Calculated properties

compound & space group & system & theory & result \\
\hline
ZrSiC2 & R3m & - & PET-OMAD-S (machine-learned potential) & polycrystalline shear modulus in the Voigt-Reuss-Hill approximation 54.60 GPa; Young's modulus (Voigt–Reuss–Hill average) 147.1 GPa; elastic stiffness constant C$_{11}$ 271.8 GPa; elastic stiffness constant C$_{12}$ 86.58 GPa; elastic stiffness constant C$_{13}$ 102.1 GPa; elastic stiffness constant C$_{33}$ 322.1 GPa \\
tetragonal TiBaO$_3$ & #99 & +3% (100) biaxial strain, out-of-plane dimension fixed & PBEsol & ⟨d$_{NN}$⟩ 2.090 angstrom; shortest center-to-vertex distance in the Ti coordination polyhedron 1.803 angstrom; first-shell Ti bond distance (max.) 2.379 angstrom \\